HfSiO4(101) [I4_1/amd] deposited on Si(110) [Fd-3m], lattice match 2 / r2SCAN+rVV10 with HSE06 band edges / valence band offset Ev(HfSiO4) − Ev(Si) -2.97 eV / conduction band offset Ec(HfSiO4) − Ec(Si) 3.21 eV